Calculated properties

NiO [Fm-3m], (001) surface, 4.2 Å film by RPBE (remark: not the ground state) => electron work function 4.01 eV [experimental value: NiO (Fm-3m): work function 6.3 eV (photoemission spectroscopy)]
marcasite FeTe2 [Pnnm], (001) surface, 3.9 Å film by DFT-PBE (remark: doubtful) => electron work function 4.62 eV
TaC (tantalum carbide), (11-20) surface slab, about 11 Å thick, with Si for the outermost C by DFT-PBEsol => electron work function 4.85 eV
Li2CuAlAs2 (lithium copper aluminum arsenide) [No. 160], (11-20)-oriented surface, 6.2 Å film by DFT-PBEsol => electron work function 4.11 eV
Ti3CN2 [No. 12], (100)-oriented surface, 9.0 Å film by DFT-PBEsol => electron work function 3.73 eV
Mn2Au5 [C2/m], (100) surface, 9.0 Å film by DFT-PBEsol => electron work function 4.75 eV
TaWS4 [Pmma], sheet, 1 layer by WC+SOC => electron work function 5.87 eV
Co2AsI [No. 187], (11-20)-oriented surface, 5.4 Å film by DFT-PBE => electron work function 4.79 eV